crystal & case & functional & remark & result \\
\hline
the reaction CF3CHO* → CF3CO* + H* on Rh(100) & - & RPBE//rev-vdW-DF2 & - & transition-state energy relative to the adsorbed reactant 0.13 eV; E_TS − E(gas-phase reactant) -0.28 eV \\
the reaction ScCp3* → ScCp2* + (Cp)* on Al/Sc-terminated Al3Sc(111) precovered with 10.3 Sc per nm² & 2.03 nm² cell & r2SCAN+rVV10//rev-vdW-DF2 & the same calculation in rev-vdW-DF2 missed its lab check on clean surfaces' barriers; may include the slab's own magnetism; an adsorbed state may be short-lived; it may split as it lands; the program warned about an electronic state; only an estimate, as no saddle converged & transition-state energy relative to the adsorbed reactant 0.51 eV \\
SiCl4* → SiCl3* + Cl* on O-precovered, Si-terminated tetragonal WSi2(112) (12.1 O/nm²) & 1.24 nm² cell & optB88-vdW//rev-vdW-DF2 & the same calculation in rev-vdW-DF2 missed its lab check on clean surfaces' barriers; the surface itself rearranges; the barrier may be too high, as the path starts above the reactants' lowest state; the layer rearranges into a higher form than its reference, and a lower one may exist; may include a further rebuilding of the surface; the barrier may be too low, as DFT didn't follow the whole path & transition-state energy relative to the adsorbed reactant 1.97 eV \\
reaction Ni(CH3CH(CH3)NCHCHNC(CH3)CH3)(iPr-dad)* → Ni(iPr-dad)* + CH3CH(CH3)NCHCHNC(CH3)CH3* on Ni/Si-terminated NiSi(010) (axes b < a < c) & iPr-dad: 1,4-diisopropyl-1,4-diazabutadiene & rev-vdW-DF2 & this method missed its lab check & transition-state energy relative to the adsorbed reactant 0.24 eV \\
reaction CH3OH* → CH3* + OH* on Ru(0001) precovered with 1.3 dmpd per nm² & 1.59 nm² cell, dmpd: 2,4-dimethylpentadienyl & r2SCAN+rVV10//rev-vdW-DF2 & the same calculation in rev-vdW-DF2 missed its lab check on clean surfaces' barriers; a structure isn't fully relaxed & transition-state energy relative to the adsorbed reactant 1.54 eV; reverse reaction barrier with respect to separately adsorbed products 2.42 eV; E_TS − E(gas-phase reactant) 0.74 eV \\
the reaction CH3CNCH* → CH2CNCH* + H* on Co/Si-terminated CoSi2(110) & - & r2SCAN+rVV10//rev-vdW-DF2 & the same calculation in rev-vdW-DF2 missed its lab check & transition-state energy relative to the adsorbed reactant 0.66 eV \\
AlH(CH3)I* → Al(CH3)I* + H* on Al/Cu-terminated θ-CuAl2(101) & - & RPBE//rev-vdW-DF2 & - & transition-state energy relative to the adsorbed reactant 0.22 eV; E_TS − E(gas-phase reactant) -0.68 eV \\
reaction HfCp2Cl* → HfCp2* + Cl* on Hf/N-terminated HfN(100) & - & r2SCAN+rVV10//rev-vdW-DF2 & the same calculation in rev-vdW-DF2 missed its lab check & transition-state energy relative to the adsorbed reactant 0.52 eV \\
the reaction IrF6* → IrF5* + F* on Ir(111) precovered with 15.5 Zn per nm² & 1.03 nm² cell & r2SCAN+rVV10//rev-vdW-DF2 & the same calculation in rev-vdW-DF2 missed its lab check on clean surfaces' barriers & transition-state energy relative to the adsorbed reactant 0.22 eV; E_TS − E(gas-phase reactant) -4.21 eV \\
bond-breaking step HCOOH* → COOH* + hydrogen adatom on molybdenum (321) with a preadsorbed CO density of 9.0 nm⁻² & 1.11 nm² cell & r2SCAN+rVV10//rev-vdW-DF2 & the same calculation in rev-vdW-DF2 missed its lab check on clean surfaces' barriers; the surface itself rearranges; the layer has a lower arrangement that the search missed; the layer rearranges into a higher form than its reference, and a lower one may exist; the search may have missed a lower arrangement of the layer & transition-state energy relative to the adsorbed reactant 0.59 eV \\
P(CH3)3 loss from adsorbed Cu(P(CH3)3) to give Cu* + P(CH3)3* on Al/Cu-terminated η2-CuAl(001) (b < c < a setting) & - & r2SCAN+rVV10//rev-vdW-DF2 & the same calculation in rev-vdW-DF2 missed its lab check & transition-state energy relative to the adsorbed reactant 0.99 eV \\
breakup of surface-bound SiI2CH3 into an adsorbed SiICH3 fragment and one iodine adatom on the scandium/silicon-terminated (010) face of ScSi (c the shortest axis, b the longest) & - & r2SCAN+rVV10//rev-vdW-DF2 & the same calculation in rev-vdW-DF2 missed its lab check; further bonds break past the saddle; the top lies below the separated reactants or products & transition-state energy relative to the adsorbed reactant 0.06 eV \\
reaction Si3H8* → SiH3SiH2SiH2* + H* on Si-terminated PtSi(011) (axes b < a < c) precovered with 3.8 CH2CHCH2 per nm² & 1.58 nm² cell & r2SCAN+rVV10//rev-vdW-DF2 & the same calculation in rev-vdW-DF2 missed its lab check on clean surfaces' barriers; the saddle has no imaginary mode on a rigid slab & transition-state energy relative to the adsorbed reactant 0.71 eV; reverse reaction barrier with respect to separately adsorbed products 1.27 eV; E_TS − E(gas-phase reactant) 0.22 eV \\
NbCl5* ⟶ NbCl4* + Cl* on a 7.8 nm⁻² Cl-precovered, Si-terminated NbSi2(10-12) surface & 1.53 nm² cell & RPBE//rev-vdW-DF2 & the surface itself rearranges; the layer has a lower arrangement that the search missed; the saddle has no imaginary mode on a rigid slab; the layer rearranges into a higher form than its reference, and a lower one may exist; the reactant is unbound in this method, so this means little & transition-state energy relative to the adsorbed reactant 4.91 eV \\
reaction Ni(CH2CHCH2)(Cp)* → Ni(cyclo[CCHCHCHCH])(CH2CHCH2)* + H* on Al/Ni-terminated NiAl(110) precovered with 2.1 CH3CH(CH2)CH3 per nm² & 0.94 nm² cell & rev-vdW-DF2 & this method missed its lab check on clean surfaces' barriers & transition-state energy relative to the adsorbed reactant 1.01 eV; E_TS − E(gas-phase reactant) 0.30 eV; difference in gas-referenced transition-state energy between the covered and clean surfaces (covered − clean) 0.11 eV \\
the reaction Ru(C6H6)(chd)* → Ru(C6H6)* + chd* on Al-terminated RuAl(100) precovered with 6.2 CH3 per nm² & 1.61 nm² cell, chd: 1,3-cyclohexadiene & r2SCAN+rVV10//rev-vdW-DF2 & the same calculation in rev-vdW-DF2 missed its lab check on clean surfaces' barriers; the path may rise further; only an estimate, as no saddle converged; further bonds break past the saddle & transition-state energy relative to the adsorbed reactant 4.47 eV; E_TS − E(gas-phase reactant) 3.58 eV \\